Computed values

Compound & Space group & System & Theory & Remark & Result \\
\hline
Co2Ag2AlAs & P3m1 & +4.5% uniaxial strain along [0001], other dimensions held & GGA-PBE & doubtful & largest spin moment on one atom 0.000 μB \\
VTaO$_5$ & #129 & - & HSE & - & calculated band gap 3.20 eV \\